| crystal | system | functional | remark | reaction energy of filling the O vacancy (negative if favourable) (from ½N2, charge 0 when empty and -1 when filled, Fermi level at the conduction band minimum) [eV] | reaction energy of filling the O vacancy (negative if favourable) (from ½N2, charge +2 when empty and -1 when filled, Fermi level at the conduction band minimum) [eV] |
|---|---|---|---|---|---|
| substitutional nitrogen impurity (N_O) in amorphous InGaZnO$_4$ prepared by melt quenching at 3 K/ps | at an O site with original bond lengths of 1.84 and 1.86 Å (Ga–O) and 2.20 Å (In–O) | hybrid DFT (HSE06) | a learned potential made the glass; not checked against measurements, and a related check on crystals missed; one site in one model | -0.81 | -2.65 |